Calculated properties

DFT-r2SCAN gives a Ga atom (bonded to 4 O at 1.83 to 1.90 Å) in indium gallium oxide (amorphous, 2 In per 1 Ga) (sample 3, generated by quenching, no defect introduced) (remark: such values missed their lab check; a learned potential made the glass) a quadrupole coupling C_Q of ⁷¹Ga of -18.1 MHz and a field-gradient asymmetry η of 0.64.
HSE06 on r2SCAN geometries gives an O atom (bonded to 1 Ga and 2 Zn; 1.81 Å from the defect) at interstitial H (charge +1; as a hydroxyl; nearest metals Zn at 2.4 Å, Ga at 2.5 Å, In at 2.7 Å, Zn at 2.8 Å and Zn at 2.9 Å) in non-crystalline In–Ga–Zn oxide with [In]:[Ga]:[Zn] = 1:2:1 (remark: such values missed their lab check; a learned potential made the glass; the sign means little, as η is near 1) a quadrupole coupling C_Q of ¹⁷O of 2.88 MHz.